Calculated properties

LDA gives BaCu2Al (space group R-3m, rhombohedral) a density of states within about 0.2 eV of the Fermi energy of 0.549 states/eV per atom and a mean Fermi velocity ⟨vF⟩ of 5.476 10⁵ m/s. OFR2 predicts that Ga2AlPAs2 (space group P3m1) has a hole eff. mass (directional harmonic avg.) of 0.174 m_0. GGA-PBEsol gives HfAsP (space group P4/nmm) (remark: without LO-TO splitting) a highest phonon wavenumber at q = 0 (without LO–TO splitting) of 331 cm^-1. TASK predicts that K3Ag3Sb2 (space group R-3m, rhombohedral) has a calculated band gap of 2.01 eV.